Computed values

Rb2ZnBe2Te4 (Ibam); r2SCAN+rVV10, quasi-harmonic to first order; average Grüneisen parameter at 300 K (r2SCAN): 1.15; (∂P/∂T)_V at 300 K (r2SCAN): 1.48 MPa/K